DFT results

[DFT-PBE] hexagonal ZnS: static dielectric constant κ = 9.2; vs expt.: ZnS (cubic, F-43m): static permittivity = 8.2 (single crystal, free (constant stress))
[DFT-PBE] HfZrNbGeO₈ (P222): cell volume per atom = 10.8 A^3/atom
[PET-OMat-S (machine-learned potential)] C2/c clinoferrosilite (FeSiO₃), (001) surface, thickness t = 9.9 Å: surface energy = 1.23 J/m^2
[DFT-PBEsol] ordered InAs₀.₅P₀.₅ (P3m1), Fe_In defect (next to 1 As and 3 P), 1-in-18 replacement (remark: doubtful: the moment doesn't fit the electron count, so bands are partly filled on this k-mesh): total magnetization of the cell = 4.457 Bohr magnetons, maximum atom-resolved spin moment = 3.142 Bohr magnetons
[DFT-PBE] Nb₆AsP₅ (C2), Zr_Nb defect (site 4 of 4), 1-in-30 replacement: energy of substitution = -0.30 eV
[DFT-PBE] Ag₂ZnSnO₄ (C2/m): cell volume per atom = 14.1 A^3/atom
[DFT-r2SCAN] ordered TiSi₀.₇₅Ge₀.₂₅ (Fmmm), Al_Ge defect, 1-in-4 replacement: a-axis lattice constant = 7.370 Å, lattice parameter b = 7.648 Å, lattice constant c = 8.386 Å, average distance from the dopant site to its 12 nearest neighbors = 2.742 Å, volume change per atom = -0.227 %
[DFT-r2SCAN] B27 TiSi, Sn_Si defect, 1-in-16 replacement: energy of substitution = 1.98 eV